First-principles data

According to rev-vdW-DF2, Cu(iPr-amd) adsorbed on Al/Cu-terminated η2-CuAl(001) (axes b < c < a) (iPr-amd: N,N'-diisopropylacetamidinate) has a zero-point energy change on adsorption of 0.07 eV, a net Bader charge on the adsorbate of -1.09 e, a work function change on adsorption (one adsorbate per 1.48 nm²) of -0.74 eV and a highest harmonic wavenumber of the adsorbate of 3135 cm-1.